Formula & Case & Functional & Remark & Vacuum work function [eV] \\
\hline
STeTi & 2D form & DFT (PBEsol) & - & 5.10 \\
MoVS4 & sheet & DFT (PBE) & - & 5.33 \\
S2SnTe2Zr & 2D form, under an in-plane biaxial strain of +1.5% & DFT (PBE) & doubtful & 5.14 \\
NbS6W2 & 2D form, under an in-plane biaxial strain of +2% & DFT (PBEsol) & - & 5.83 \\
Se8VWZr2 & 2D form, under an in-plane biaxial strain of +2.4% & DFT (PBE) & not the ground state & 5.26 \\
S2TaTe2Ti & 2D form, under an in-plane biaxial strain of -1% & DFT (PBEsol) & - & 4.65 \\
nickel phosphorus trisulfide & 2D form, under an in-plane biaxial strain of +4.5% & r2SCAN meta-GGA & doubtful & 5.46 \\
SnGeSb4Se8 & sheet & DFT (PBE) & doubtful & 5.58 \\